Simulation summary

At the r2SCAN level, SnP2O6 [C2/c] shows a dNN(P–O) of 1.48 Å and a dNN(Sn–O) of 2.14 Å.